Simulation summary

bare tungsten(110), reaction AlCl3 → AlCl2* + Cl* at a full inhibitor layer of aniline (bound by aniline → C6H6N* + ½ H2; 2.0 per nm²), less one molecule per cell,, 1.48 nm² of surface per supercell by r²SCAN+rVV10 -> r‡(Al–Cl) for the reacting atoms 2.64 angstrom, r‡(Al–W) for the reacting atoms 2.75 angstrom, r‡(Cl–W) for the reacting atoms 2.54 angstrom